{"compound": "Si on Ga's site with added H near the interface of Si3N4 on the polar faces of GaN", "system": "3.3 Å into the GaN from interface 1, the Ga face, (0001), of GaN against Si3N4", "method": "r²SCAN", "remark": "one site in one model; the passivant doesn't stay bonded at the defect; this method missed its lab check", "nitrogen-hydrogen bond length, charge state +2 [angstrom]": 1.018, "ωe of the N-H stretch, charge state +2 [1/cm]": 3418, "anharmonic ν̃(N–H) stretch, charge state +2 [1/cm]": 3247, "harmonic vibrational frequency of the N-D stretch, charge +2 [1/cm]": 2498, "ν_anh(N-D), charge +2 [1/cm]": 2406}
{"compound": "HfN", "space_group": "Fm-3m", "system": "rhodium diffusion via vacancies, on N's site, paired with a vacancy of N", "method": "optB86b-vdW on r²SCAN geometries", "remark": "not checked against measurements; activation energies built on it missed their lab check", "migration barrier in all three dimensions [eV]": 3.32, "E_saddle,max (solute hops) − E_min (solute–vacancy pair) [eV]": 2.54}
{"compound": "H3PO4-mediated W–O bond scission in the WO3 model cluster WO2(OH)-OWO2OH in water", "system": "1 further explicit water, etchant at 1 mol/L, a path on which the metal first binds the new group", "method": "r²SCAN-D4/SMD//B3LYP-D4", "remark": "this method missed its lab check; the change with temperature is unreliable; the metal has fewer neighbors than in many solids, so may react far more easily than its film; the metal may hold too few waters; ωB97M-V's barriers on metals are below measured ones; forms with a further bridge, which can be much lower, were left out", "base-10 logarithm of the per-bond Eyring rate in s⁻¹ at 80 °C and an etchant concentration of 1 mol L⁻¹": 7.6, "base-10 logarithm of the per-bond Eyring rate in s⁻¹ at 160 °C and an etchant concentration of 1 mol L⁻¹": 8.7}
{"compound": "rutile TiO2, clean (110) surface", "system": "ordered monolayer of the carboxylic acid C11H5F17O2 (R-COOH → RCOO* + H*, R = 1H,1H,2H,2H-perfluorodecyl, H* on a surface anion)", "method": "BEEF-vdW on rev-vdW-DF2 geometries", "remark": "this kind of calculation missed its lab check; sensitive to the slab's thickness; at one density or more, protons moved, so the layer isn't quite the equation's product", "most stable coverage by energy per molecule (among 2.09, 2.61 and 3.49) [molecules/nm²]": 2.09}
{"compound": "intermediate in the gas-phase exchange of ligands between WOF4 and Ga(CH3)3 to give WO(CH3)F3 and Ga(CH3)2F", "system": "singlet, with both the old and the new bonds, off the path", "method": "ωB97X-D3(BJ)", "ΔS with respect to the free reactants at 298 K and 1 bar [J/(mol K)]": -174.6, "sum of Hirshfeld atomic charges Σq over the fragment from reactant 1 [e]": -0.02}
{"compound": "bare (10-10) surface of GaN", "system": "ordered monolayer of the phosphonic acid C12H11O3P (R-PO(OH)2 → RPO3H* + H*, R = biphenyl-4-yl, H* on a surface anion), 4.06 molecules per nm², 2 per cell", "method": "optB88-vdW on rev-vdW-DF2 geometries", "remark": "this kind of calculation missed its lab check; such changes were mostly too negative; protons moved, so the layer isn't quite the equation's product", "coating-induced work function change Δφ from the vacuum level shift under flat-band conditions [eV]": 0.12}
{"compound": "Sc/P co-doped tetragonal Hf0.5Zr0.5O2 (P42/nmc) with 6.25% Sc and 6.25% P on the cation sites", "system": "stress-free, one quasi-random Hf14Zr14Sc2P2O64 cell", "method": "r²SCAN+rVV10", "remark": "the tetragonal cell is distorted, and is tetragonal only on average", "cell volume normalized per cation site [Å^3]": 33.30}
{"compound": "pristine Al(111)", "system": "S atom (in F3S, which has no bond to the surface; bonded to 3 F) of reacted SF6 (split into F3S (with no bond to the surface) and 3 × F (on Al)), coverage 0.91 per nm²", "method": "r²SCAN ΔSCF on r²SCAN+rVV10 geometries", "remark": "not checked against measurements; other products may be lower", "S 2p3/2 binding-energy shift excluding final-state relaxation, with the pre-adsorption surface work function added (reference: S bonded to 6 F in gas-phase SF6) [eV]": -4.84}
{"compound": "an extra Y atom in fluorosilicate glass (SiOF) with 7% F", "system": "mean over cells' lowest sites", "method": "r²SCAN+rVV10 on r²SCAN geometries", "remark": "not checked against measurements; the glass is a bond-switching model; charge or spin leaves the guest in some cells", "(+/0) defect level above the top of the valence band [eV]": 5.07}
{"compound": "reaction Al(acac)Cl2* → Al(acac)Cl* + Cl* on Al/Cu-terminated η2-CuAl(001) (axes b < c < a)", "system": "acac: acetylacetonate", "method": "RPBE//rev-vdW-DF2", "remark": "the saddle has no imaginary mode on a rigid slab", "activation energy from the adsorbed reactant [eV]": 0.01, "transition-state energy relative to the gas-phase reactant [eV]": -0.48}
{"compound": "MoN", "space_group": "Pnma", "system": "Mg on Mo's site, rich limits set by the pure elements or spontaneous vacancies, ignoring other compounds", "method": "RPBE on r²SCAN geometries", "remark": "not checked against measurements; the perfect host can distort, which makes this less sure", "dissolution energy of Mg from bulk Mg (Mo-rich) [eV]": -0.70, "dissolution energy of Mg from bulk Mg (N-rich) [eV]": -1.14}
{"compound": "monoclinic ZrO2", "space_group": "P21/c", "system": "carbon replacing oxygen paired with carbon replacing oxygen, charge +1, spin 1/2, on the O site with 3 Zr at a mean 2.09 Å and the O site with 3 Zr at a mean 2.09 Å, about C1 symmetry, nucleus: Zr with 6 O at 2.04 to 2.29 Å and 1 C at 2.36 Å, 3.27 Å from the atom with the most spin", "method": "PBEsol on HSE06 geometries", "remark": "hardly checked against measurements for such a metal; the orbital term is left out, and may be large; the isotropic part lacks core polarization", "⁹¹Zr dipolar hyperfine term T (A∥ = a_iso + 2T) [MHz]": -4.61}
{"compound": "bilayer of MoSSe (S-Mo-Se from the bottom) on MoSSe (Se-Mo-S from the bottom) in AbA AbA stacking", "system": "at +2% biaxial strain, sites lettered from the bottom, anions in capitals", "method": "HSE06-D3(BJ) on r²SCAN+rVV10 geometries", "remark": "not checked against measurements; sensitive to the layer spacing, which this method didn't relax", "total energy relative to the AbA BcB configuration [meV per unit cell]": 131.85}
{"compound": "solid Os(C11H16)(acac)2 (C11H16 has SMILES CC1=CCC2CC1CC=C2C)", "system": "molecular crystal, space group C2/c, 4 formula units per primitive cell, hypothetical packing copied from the Ru analogue", "method": "rev-vdW-DF2", "remark": "this method missed its lab check on differences between like compounds; this functional's sublimation energies depend on the pseudopotentials", "magnitude of the static lattice energy (vibrations neglected) [kJ/mol]": 128.6, "enthalpy of sublimation at 298 K, estimated as the static sublimation energy minus 2RT [kJ/mol]": 123.6, "negative of the intermolecular lattice energy [kJ/mol]": 134.3, "single-molecule energy change on optimisation in vacuo from the solid-state geometry [kJ/mol]": -5.7}
{"compound": "monoclinic HfO2", "space_group": "P21/c", "system": "lanthanum replacing hafnium paired with silicon replacing hafnium, charge 0, spin 1/2, about C1 symmetry", "method": "r²SCAN on HSE06 geometries", "remark": "a lower, rearranged state exists", "sum of Hf atomic spin populations [electrons]": -0.02, "sum of La atomic spin populations [electrons]": 0.01, "sum of O atomic spin populations [electrons]": 1.02, "sum of Si atomic spin populations [electrons]": 0.00}
{"compound": "the reaction MoOCl4(g) + 3 SiH4(g) → MoSi2(s) + SiCl4(g) + 5 H2(g) + H2O(g)", "method": "ωB97M-V with measured sublimation enthalpies and rev-vdW-DF2's formation energy of the solid", "remark": "this method missed its lab check", "reaction enthalpy ΔH at T = 298 K [eV]": -6.20}